tetragonal CaLaMg2Co (space group P4/mmm)
functional: r²SCAN
remark: metallic, and in good metals electrons carry most of the heat
Pugh's ratio B/G: 1.53
longitudinal sound velocity: 4.39 km/s
transverse speed of sound: 2.59 km/s
average acoustic velocity: 2.87 km/s
Θ_D: 284 K
κ_ph,min: 0.59 W/m-K

rhombohedral CoIr2Zn (space group R3m)
functional: r²SCAN
remark: metallic, and in good metals electrons carry most of the heat
Pugh's ratio B/G: 2.11
longitudinal sound velocity: 5.12 km/s
transverse speed of sound: 2.76 km/s
average acoustic velocity: 3.08 km/s
Θ_D: 387 K
κ_ph,min: 1.1 W/m-K

orthorhombic ScMgGaAl (space group Pmmm)
functional: r²SCAN
remark: metallic, and in good metals electrons carry most of the heat
Pugh's ratio B/G: 1.16
longitudinal sound velocity: 6.52 km/s
transverse speed of sound: 4.13 km/s
average acoustic velocity: 4.54 km/s
Θ_D: 514 K
κ_ph,min: 1.2 W/m-K

monoclinic Ba4AsO (space group Cm)
functional: r2SCAN+rVV10
remark: metallic, and in good metals electrons carry most of the heat
Pugh's ratio B/G: 1.98
longitudinal sound velocity: 2.40 km/s
transverse speed of sound: 1.32 km/s
average acoustic velocity: 1.47 km/s
Θ_D: 123 K
κ_ph,min: 0.22 W/m-K